First-principles data

| Formula | Case | Functional | Al-Cl distance (center to ligand) [Å] | Al-Br distance [Å] | Br-Al-Cl angle [degrees] | Cl-Al-Cl angle [degrees] |
|---|---|---|---|---|---|---|
| gaseous AlCl2Br | name: bromodichloroaluminium | ωB97X-D3(BJ) | 2.067 | 2.217 | 120 | 120 |